Simulation summary

| Crystal | Symmetry | Method | max. atomic moment [Bohr magnetons] | Magnetization [T] | Magnitude of the spin polarisation of the Fermi-level density of states [%] | Energy of the lowest non-ferromagnetic order relative to the ferromagnetic state [meV per magnetic atom] |
|---|---|---|---|---|---|---|
| Gd2BiO2 | I4/mmm | r2SCAN+rVV10 | 6.84 | 0.00 | 0.00 | -9 |
| Heusler ZnCo2Ge | - | DFT (r2SCAN) | 0.76 | 0.00 | 0.00 | -33 |